compound	symmetry	case	method	remark	result	lab value
Pd3Pt3GeSi2	P-6	-	hybrid DFT (HSE06)	-	density of electronic states g(E) within roughly 0.2 eV on either side of the Fermi level 0.148 states/eV per atom	-
discandium trisulfide	R-3c	-	SCAN+rVV10	doubtful: it includes the strain energy of another functional's geometry	heat of formation -2.2 eV/atom	Sc2S3 (Fddd): formation enthalpy = -1171.5 kJ/mol (298 K)
AgNi2Ru	R-3m	lattice parameters set to CoNi2Ag values	DFT-PBEsol	-	wavenumber of the lowest-lying optical phonon at the Brillouin zone centre (negative if imaginary) 78.51 cm^-1	-
LaCaSe2	P4/mmm	-	DFT (r2SCAN)	-	density of electronic states g(E) within roughly 0.2 eV on either side of the Fermi level 0.334 states/eV per atom; ⟨vF⟩ 7.012 10⁵ m/s; unscreened plasma energy averaged over polarisation directions 4.197 eV; ab-plane unscreened plasma frequency 4.303 eV; intraband plasma frequency ωp (E ∥ c) 3.978 eV; ρ × λ (directional average) 20.71 10⁻¹⁶ Ω m²	-